Simulation summary

- Ca4AsNSe (I4mm): r2SCAN shifted to the HSE06 gap theoretical energy difference ΔE (absorption onset minus band gap) 0.34 eV, direct optical absorption onset E_onset at 10 μm⁻¹ 3.01 eV, coefficient of direct absorption for 589 nm light 0.47 per μm, ideal PCE at 0.5 μm absorber thickness (direct transitions only) 15.0 %